Simulation summary

2×2 adatom structure of clean Ge(111), reaction GaCl3(g) → GaCl2* + Cl* (dissociative adsorption; GaCl2 goes to the Ge rest atom and Cl to the Ge adatom) at an adatom and the nearest rest atom (bare Ge and bare Ge), 1.66 nm² supercell | r2SCAN+rVV10 (remark: not checked against measurements) | adsorption energy before reaction (negative if bound) -1.83 eV | reaction energy (from the separated reactants to the product) -1.48 eV
β-Si<sub>3</sub>N<sub>4</sub>(0001) terminated with 6.0 NH<sub>2</sub> and 6.0 NH groups per nm², reaction N-H* + Al2Me6 → N-Al2Me5* + CH4 (first ligand exchange), cell area 1.50 nm² | HSE06-D3(BJ)//r2SCAN+rVV10 with a ωB97M-V cluster correction (remark: not checked against measurements; a bond of the adsorbed molecule has already changed) | adsorption energy before reaction (negative if bound) -1.28 eV
2D h-BN (one layer), reaction NH3 → NH2* + H* (dissociative adsorption), cell area 1.35 nm² | rev-vdW-DF2//r2SCAN+rVV10 (remark: not checked against measurements) | adsorption energy before reaction (negative if bound) -0.12 eV | reaction energy (from the separated reactants to the product) 1.48 eV
monoclinic HfO<sub>2</sub>(-111) hydroxylated to 2.3 terminal OH/nm² and 2.3 bridging OH/nm², reaction O-ZrCl3* + H2O → O-ZrCl2(OH)* + HCl (co-reactant's ligand exchange; following O-H* + ZrCl4 → O-ZrCl3* + HCl; the grafted Zr is bonded to two O and one OH of the surface), cell area 1.31 nm² | RPBE//r2SCAN+rVV10 (remark: not checked against measurements) | adsorption energy before reaction (negative if bound) -0.75 eV | reaction energy (from the separated reactants to the separated products) 0.34 eV | reaction energy (from the separated reactants to the separated products, at the best site found) -0.03 eV | reaction energy (from the separated reactants to the adsorbed products, before desorption) 0.38 eV | desorption energy of the gaseous product -0.04 eV
α-cristobalite SiO<sub>2</sub>(101) slab with 4.9 single Si–OH groups per square nanometer of surface, reaction O-SiH2I* + N2O → O-SiHI(OH)* + N2 (oxidant's insertion; following O-H* + SiH2I2 → O-SiH2I* + HI; the grafted Si is bonded to one O of the surface), cell area 1.63 nm² | RPBE//r2SCAN+rVV10 (remark: not checked against measurements) | adsorption energy before reaction (negative if bound) 0.10 eV | reaction energy (from the separated reactants to the separated products) -3.64 eV | reaction energy (from the separated reactants to the separated products, at the best site found) -3.74 eV | reaction energy (from the separated reactants to the adsorbed products, before desorption) -3.49 eV | desorption energy of the gaseous product -0.15 eV
H-terminated 3C-SiC(001)-(2×1), reaction SiCl2(g) + H* → SiHCl2* (insertion in a surface bond) at a surface Si atom, 1.52 nm² supercell | RPBE//r2SCAN+rVV10 (remark: not checked against measurements) | adsorption energy before reaction (negative if bound) 0.20 eV | reaction energy (from the separated reactants to the product) -0.77 eV
H:Si(100)-2×1 with both atoms of every dimer singly terminated, reaction Si-H* + AlMe3 → Si-Me* + AlHMe2 (ligand's swap with surface hydrogen), cell area 1.18 nm² | HSE06-D3(BJ)//r2SCAN+rVV10 with a ωB97M-V cluster correction (remark: not checked against measurements) | adsorption energy before reaction (negative if bound) -0.54 eV | reaction energy (from the separated reactants to the separated products) 0.04 eV | reaction energy (from the separated reactants to the adsorbed products, before desorption) -0.61 eV | desorption energy of the gaseous product 0.65 eV
otherwise H-covered Ge(001) with a (2×1) reconstruction, reaction B2H6(g) → BH3* + BH3(g) (dissociative adsorption; one BH3 stays on the Ga atom) at the two atoms of one dimer (bare Ge and bare Ga), 2.56 nm² supercell | r2SCAN+rVV10 (remark: not checked against measurements) | adsorption energy before reaction (negative if bound) -0.36 eV | reaction energy (from the separated reactants to the separated products) 0.63 eV
α-AlF3(01-12) at its sixfold site, ligand transfer F* + Ga(NMe2)3 → NMe2* + GaF(NMe2)2, which hands NMe2 to a top Al atom (originally bonded to 6 F), 1.92 nm² cell | rev-vdW-DF2//r2SCAN+rVV10 (remark: not checked against measurements) | adsorption energy before reaction (negative if bound) -2.86 eV | reaction energy (from the separated reactants to the separated products) 0.53 eV | reaction energy (from the separated reactants to the adsorbed products, before desorption) -1.86 eV | desorption energy of the gaseous product 2.39 eV | reaction energy (from the separated reactants to the separated products, in the surface's lowest form found) 0.41 eV
bare GaP(110), etch step *GaBr2 + Br2(g) → *GaBr2-Br + Br (on 1 P), where Br is shared with Ga (Br2 splitting its Br-Br bond; once the site has reacted with 2 Br2), 1.25 nm² cell | r2SCAN+rVV10 (remark: not checked against measurements) | adsorption energy before reaction (negative if bound) -0.89 eV | reaction energy (from the separated reactants to the product) -2.80 eV
surface-fluorinated β-Ga<sub>2</sub>O<sub>3</sub>(010), 11.6 F nm⁻², ligand transfer F* + TiCl4 → Cl* + TiFCl3, which hands Cl to a top Ga atom (originally bonded to 3 F and 2 O; already with 2 Cl in place of as many F), 1.37 nm² supercell | ωB97M-V//r2SCAN+rVV10 (remark: not checked against measurements; the surface is metastable, as it has a lower form) | adsorption energy before reaction (negative if bound) -1.36 eV
hydroxylated rutile SnO<sub>2</sub>(110) (4.7 terminal OH nm⁻², 4.7 bridging OH nm⁻²), reaction O-ZnEt* + H2O → O-Zn(OH)* + C2H6 (co-reactant's ligand exchange; following O-H* + ZnEt2 → O-ZnEt* + C2H6; the grafted Zn is bonded to one O and one OH of the surface), 1.29 nm² supercell | rev-vdW-DF2//r2SCAN+rVV10 (remark: not checked against measurements; sensitive to the slab's thickness) | adsorption energy before reaction (negative if bound) -0.73 eV | reaction energy (from the separated reactants to the separated products, at the best site found) -0.41 eV